First-principles data

| Crystal | Symmetry | System | Functional | Remark | Result |
|---|---|---|---|---|---|
| oxygen vacancy near the a-Al₂O₃/a-InGaZnO₄ interface | - | 0.4 Å into the amorphous Al2O3 from interface 2, total charge +1, reaction: H in the O vacancy → the vacancy + H on a nearby anion | HSE06 + transition-state theory with a kT/h prefactor | one path at one site in one model; not checked against measurements | log10 of the zero-point-corrected forward rate per second (at 125 °C) -5.5; log10 of the zero-point-corrected forward rate per second (at 400 °C) 2.3 |
| In-Ga-Zn oxide (amorphous, 1:4:1 metal atomic ratio) | - | Ga atom (bonded to 4 O; 3.92 Å from the defect) at an O vacancy holding one H (charge -1; as H on metal; the missing O was bonded to 1 In and 2 Ga; nearest metals Ga at 1.4 Å, In at 1.9 Å, Ga at 2.1 Å, In at 3.4 Å and Ga at 3.5 Å) | r2SCAN meta-GGA | not checked against measurements; a learned potential made the glass; metals trap two of the electrons, and in HSE06 such forms are almost never as stable as charge +1; without the cell's charged background, about 0.2 eV higher per unit of positive charge; with the core hole its sign may differ | initial-state Ga 1s binding-energy shift (relative to its element's mean in the defect-free film) -0.39 eV; initial-state Ga 1s binding-energy shift (relative to the same atom without the defect) -0.12 eV |
| amorphous TiO₂ with 4.1 OH/nm² | - | reaction O-H* + Hf(NMe2)4 → O-Hf(NMe2)3* + HNMe2 (Hf(NMe2)4 = tetrakis(dimethylamido)hafnium) at a full inhibitor layer of trimethoxy(propyl)silane (bound by Si(nPr)(OMe)3 + H* → SiC5H13O2* + CH4O; 2.0 per nm²), 1.46 nm² slab cell, gas phase at 10 Pa | transition-state theory on optB88-vdW//r2SCAN+rVV10 | not checked against measurements; one patch of a glass that a learned potential made; other bonds change too; with estimated vibrations | Arrhenius activation energy of desorption of the gaseous product (250 °C) 0.75 eV; log10 of the rate constant of desorption of the gaseous product in s⁻¹ (250 °C) 10.8 |
| wurtzite CdSe | P6₃mc | C dopant on a Se site | r2SCAN+rVV10 | this charge state isn't settled | distance from the C atom to its nearest neighbour, Se (charge +2) 1.83 Å; displacement of the C atom from the lattice site (charge +2) 2.51 Å |
| α-quartz SiO₂ | P3₂21 | Be dopant on a Si site | r2SCAN meta-GGA | - | distance from the Be atom to its nearest neighbour, O (charge -1) 1.56 Å; displacement of the Be atom from the lattice site (charge -1) 0.16 Å; distance from the Be atom to its nearest neighbour, O (charge -2) 1.61 Å; displacement of the Be atom from the lattice site (charge -2) 0.07 Å |
| aqueous etch step in which water, assisted by NH₃, cleaves the Si-Si bond of the Si cluster model Si(SiH₃)F₂-SiH₃ | - | 3 additional explicit water molecules, 1 M etchant, associative mechanism | r2SCAN-D4/SMD//B3LYP-D4 | this method missed its lab check | Gibbs energy of the reactant complex relative to the separated reactants (25 °C) 16.9 kJ/mol; Gibbs energy of the first transition state relative to the separated reactants (Si-O forms and 2 H transfers, 25 °C) 22.1 kJ/mol; Gibbs energy of the intermediate relative to the separated reactants (adduct, 25 °C) -20.8 kJ/mol; Gibbs energy of the second transition state relative to the separated reactants (Si-Si breaks and H transfer, 25 °C) 26.7 kJ/mol; Gibbs energy of the product complex relative to the separated reactants (25 °C) -128.7 kJ/mol |
| oxygen vacancy near the a-HfO₂/a-InGa₃Zn₂O₈ interface | - | 2.0 Å into the amorphous HfO2 from interface 2, total charge +1, reaction: H in the O vacancy → the vacancy + H on a nearby anion | HSE06 hybrid DFT | one path at one site in one model; may include a change elsewhere in the stack; not checked against measurements | forward barrier 2.35 eV |
| Cl atom adsorbed on IrSi(011), Si-terminated, in the setting with b < a < c | - | - | detailed balance with unit sticking on RPBE//rev-vdW-DF2 | the same calculation in rev-vdW-DF2 missed its lab check on binding energies | log10 of the desorption rate constant in s⁻¹ (200 °C) -20.5; log10 of the desorption rate constant in s⁻¹ (300 °C) -14.5; log10 of the desorption rate constant in s⁻¹ (400 °C) -10.2 |
| wurtzite Al₀.₆₇Sc₀.₃₃N doped with Be on 12.5% of cation sites and charge-compensated by vacancies on 4.17% of the N sites | - | cell relaxed to zero stress, single Al₂₆Sc₁₆Be₆N₄₆ SQS, all units switched together via the layered hexagonal phase | DFT-LDA | not checked against measurements | switching barrier 80.1 meV per formula unit; energy of the reversed state relative to the start, with the dopants left in place 34.5 meV per formula unit; spontaneous polarization (half the charge switched along c) 91.8 μC/cm² |
| surface decomposition of AlHCl* to AlCl* + H* on the Al termination of Al₃Ta(110) | - | - | harmonic transition-state theory on rev-vdW-DF2 | this method missed its lab check on barriers | log10 of the forward rate constant in s⁻¹ (200 °C) 6.7; log10 of the forward rate constant in s⁻¹ (300 °C) 7.9; log10 of the forward rate constant in s⁻¹ (400 °C) 8.7 |
| baddeleyite-type HfO₂ | - | Fe dopant on a Hf site, charge +2, spin 3, about C1 symmetry, nucleus: Hf with 7 O at 2.02 to 2.23 Å, 3.91 Å from the atom with the most spin | PBEsol on HSE06 geometries | a lower, rearranged state exists; not a gapped ground state in this method | net spin on the atom (in its Voronoi cell) -0.015 electrons |
| 4H-SiC | P6₃mc | N dopant on a C site complexed with the H interstitial, at the k site of C, total magnetic moment 0 μ_B for q = +2 and 1 μ_B for q = +1 | HSE06 hybrid DFT | a lower electronic state was found; it has rearranged away from the named sites; one charge is never the lowest (negative U); the pair isn't bound at some charges; one vibration describes it poorly; from an extrapolated curve; such values missed their lab check | Huang Rhys factor (charge +1, from the geometry of charge +2) 17 |
| non-crystalline InGaZnO₄ | - | In atom (with a share of the trapped electrons; neighbours O at 2.04, 2.19 and 2.22 Å; nearest metal Ga at 2.63 Å; 2.53 Å from the defect) at an O vacancy holding one H (charge -1; as H on metal; the missing O was bonded to 1 In and 3 Ga; nearest metals Ga at 2.0 Å, Ga at 2.2 Å, Ga at 2.5 Å, In at 2.5 Å and In at 2.9 Å) | LAK ΔSCF on r2SCAN geometries | not checked against measurements; a learned potential made the glass; metals trap two of the electrons, and in HSE06 such forms are almost never as stable as charge +1; without the cell's charged background, about 0.2 eV higher per unit of positive charge | core-level In 3d binding-energy shift (relative to its element's mean in the defect-free film) 0.13 eV |
| transition state 2 of the Ge(OH)F₂-OGe(OH)₃ + OH⁻ reaction in aqueous solution (Ge–O scission, cluster model of GeO₂) | - | 3 further explicit waters, etchant at 1 mol/L, associative path; at this point: H transfer | B3LYP-D4/C-PCM | - | Ge-O distance (bond to the leaving group) 1.787 Å; magnitude of the imaginary frequency 728 cm-1 |
| 8-formula-unit anatase TiO₂ cell containing 2 In_Ti and 2 Cl_O | - | lowest-energy configuration found, zero stress | HSE06 on r2SCAN+rVV10 geometries | the same calculation in r2SCAN+rVV10 missed its lab check; the anatase cell is probably only metastable; these methods wrongly put other TiO2 phases below rutile | energy relative to the rutile phase -64.9 meV per formula unit |
| gas-phase ion-pair formation e⁻ + Se(NEtMe)(OH) → Se(OH)⁻ + NEtMe⁺ (rearranged) + e⁻ | - | - | ωB97M-V//ωB97X-D3(BJ) | not checked against measurements | thermochemical threshold energy at 0 K 5.67 eV |
| C54 TiSi2 | Fddd | In migration by the vacancy mechanism, path: the lowest for long-range travel along one line, on Ti's site, paired with a vacancy of Ti | RPBE | a rival form or path lies close; not checked against measurements | migration volume (positive if pressure raises the barrier) 9.9 Å³; slope of the migration barrier with tensile biaxial strain in the (001) plane -148 meV/%; slope of the migration barrier with tensile strain under uniaxial stress along [100] -62 meV/% |
| monoclinic ZrO2 | P21/c | S on O's site, on the O site with 3 Zr neighbours at a mean 2.09 Å, net spin 0 μB at charge +6 and 1 μB at charge +5, in a metastable form at charge +5 | HSE06 hybrid DFT | it has rearranged away from the named sites; one charge is never the lowest (negative U); an unsure charge correction; from an extrapolated curve; such barriers missed their lab check, and real ones can be far lower | classical capture barrier from the configuration-coordinate curves (electron capture at charge +6) 0.08 eV; Marcus capture barrier (electron capture at charge +6) 0.04 eV |
| monolayer NbOBr₂ in the NbOI₂ structure | - | εxx = εyy = -4%, geometry optimized from a polar structure | PBEsol with spin-orbit coupling | not checked against measurements; it has no polar well | theoretical band gap 0.7 eV |
| wurtzite GaN with Er on 25% of the cation sites | - | stress-free, one quasi-random Ga36Er12N48 cell | r2SCAN meta-GGA | not checked against measurements | longitudinal sound speed along c at open circuit 6.21 km/s |
| ordered Sc₀.₁₂₅Al₀.₈₇₅N | Cm | Mg dopant on a Sc site, chemically ordered alloy | r2SCAN with HSE06 band edges | a further charge may be stable; this method missed its lab check | highest stable charge 0.00 e; lowest stable charge -1 e |
| the gas-phase dissociative ionization e⁻ + BCl2(OSiMe3) → BCl(OSiMe3)⁺ + Cl + 2 e⁻ | - | - | ωB97M-V//ωB97X-D3(BJ) | not checked against measurements | thermochemical threshold energy at 0 K 11.01 eV |
| gaseous PtF⁺ | - | triplet, cation of: platinum monofluoride | r2SCAN-D4//ωB97X-D3(BJ) | the singlet is spin-contaminated, so the true gap may differ much; a ground state's spin is unsure | electronic energy of the singlet relative to the triplet 0.11 eV |
| Cu(110) under 1.5% of biaxial compression | - | - | r2SCAN+rVV10 | - | d-band centre of top-layer Cu relative to the Fermi level -2.48 eV |